First-principles data

HSE06 on r²SCAN+rVV10 geometries run on monolayer α-In2Se3-type AlGaSe3 whose planes run Se, Al, Se, Ga, Se from the bottom, relaxed from a polar start, fourfold metal below and sixfold above (remark: not checked against measurements; another form is lower than the polar one) finished: out-of-plane 2D polarisation (positive upwards) = -12.70 pC/m, electrostatic potential step ΔV (upper minus lower vacuum) = -1.435 V